When Ir2PtNiAl2 (P4mm) (on the lattice of Co2PtNiAl2) is calculated with hybrid DFT (HSE06), the lowest zone-center optical phonon frequency (negative if imaginary) is 102.6 cm-1.
When TlAsS2 (R3m, No. 160) is calculated with DFT (r2SCAN), the lowest zone-center optical phonon frequency (negative if imaginary) is -63.51 cm-1.
When Rb2CdI3Cl (Immm, No. 71) (at the lattice parameters of Rb2MgI3Cl) is calculated with DFT (PBEsol), the lowest zone-center optical phonon frequency (negative if imaginary) is -42.18 cm-1, the average high-frequency dielectric constant is 3.834 and the directionally averaged long-wavelength refractive index is 1.958.
When D022 VAl3 (I4/mmm, No. 139) is calculated with DFT (PBEsol), the lowest zone-center optical phonon frequency (negative if imaginary) is 220.9 cm-1.
We ran DFT (r2SCAN) on WTiSiC3 (P3m1) and found that its lowest zone-center optical phonon frequency (negative if imaginary) is 81.41 cm-1.
We ran rVV10 on H2AlBr5 (P1) and found that its lowest zone-center optical phonon frequency (negative if imaginary) is 34.99 cm-1.
We ran DFT (r2SCAN) on Lu2O2Se (P-3m1, No. 164) and found that its lowest zone-center optical phonon frequency (negative if imaginary) is 102.5 cm-1, its average κL at 300 K is 14.99 W/m-K, its in-plane (⊥ c) lattice thermal conductivity at 300 K is 17.18 W/m-K, its κL,c(300 K) is 10.63 W/m-K and its direction-averaged lattice contribution to the thermal conductivity at 300 K with every element isotopically pure is 15.48 W/m-K.
When LaMg6In2 (P4/mmm) (on the lattice of SrMg6In2) is calculated with PET-OMat-S (machine-learned potential), the lowest zone-center optical phonon frequency (negative if imaginary) is 51.96 cm-1.